First-principles data

HSE06 on r2SCAN geometries run on InGaZnO4 in the amorphous state, O atom (bonded to 2 In and 1 Ga; 3.28 Å from the defect) at interstitial H (charge +1; as a hydroxyl; nearest metals Ga at 2.5 Å, Zn at 2.5 Å, Zn at 2.5 Å, Zn at 2.6 Å and Ga at 3.0 Å) (remark: such values missed their lab check; a learned potential made the glass) finished: ¹⁷O quadrupolar coupling constant C_Q = 5.28 MHz